First-principles data

ZrNb₂H₆ (Immm, #71) | r²SCAN+rVV10 | unscreened plasma frequency along a 4.19 eV | Drude plasma frequency for E ∥ b 4.27 eV | c-axis plasma frequency 3.83 eV | maximum plasma frequency over all directions 4.27 eV
ScRh₄In₃ (I4/mmm, #139) | r²SCAN+rVV10 | unscreened plasma frequency along a 4.31 eV | Drude plasma frequency for E ∥ b 4.31 eV | c-axis plasma frequency 3.14 eV | maximum plasma frequency over all directions 4.31 eV
Sc₃Pt₂ (P4/mbm, #127) | r²SCAN+rVV10 | unscreened plasma frequency along a 2.48 eV | Drude plasma frequency for E ∥ b 2.48 eV | c-axis plasma frequency 3.35 eV | maximum plasma frequency over all directions 3.35 eV
Ba₈Ta₇O₂₄ (P3m1, #156) | DFT (r2SCAN) | unscreened plasma frequency along a 1.37 eV | Drude plasma frequency for E ∥ b 1.37 eV | c-axis plasma frequency 0.04 eV
InNb₂S₄ (Imm2, #44) | DFT (r2SCAN) | unscreened plasma frequency along a 2.59 eV | Drude plasma frequency for E ∥ b 0.32 eV | c-axis plasma frequency 2.88 eV
ZrCoGe2 (Cmcm) | r²SCAN+rVV10 | unscreened plasma frequency along a 4.95 eV | Drude plasma frequency for E ∥ b 2.61 eV | c-axis plasma frequency 4.04 eV | maximum plasma frequency over all directions 4.95 eV
Co₂Ga₂Ge (P3̄m1, #164) | r²SCAN+rVV10 | unscreened plasma frequency along a 5.16 eV | Drude plasma frequency for E ∥ b 5.16 eV | c-axis plasma frequency 3.81 eV | maximum plasma frequency over all directions 5.16 eV
Y₄As₃S (I4/mmm, #139) | r²SCAN+rVV10 | unscreened plasma frequency along a 3.92 eV | Drude plasma frequency for E ∥ b 3.92 eV | c-axis plasma frequency 3.74 eV | maximum plasma frequency over all directions 3.92 eV
ZrTa₂N (P4/nmm, #129) | r²SCAN+rVV10 | unscreened plasma frequency along a 4.95 eV | Drude plasma frequency for E ∥ b 4.95 eV | c-axis plasma frequency 3.85 eV | maximum plasma frequency over all directions 4.95 eV
LiHf₃Se₆ (P3̄1m, #162) | r²SCAN+rVV10 | unscreened plasma frequency along a 3.29 eV | Drude plasma frequency for E ∥ b 3.29 eV | c-axis plasma frequency 0.94 eV | maximum plasma frequency over all directions 3.29 eV
Cs₂HgAsI₆ (Fm3̄m, #225) | r²SCAN+rVV10 | unscreened plasma frequency along a 2.73 eV | Drude plasma frequency for E ∥ b 2.73 eV | c-axis plasma frequency 2.73 eV | maximum plasma frequency over all directions 2.73 eV
Sc10In3Te3 (P-62m) | r²SCAN+rVV10 | unscreened plasma frequency along a 1.26 eV | Drude plasma frequency for E ∥ b 1.26 eV | c-axis plasma frequency 1.84 eV | maximum plasma frequency over all directions 1.84 eV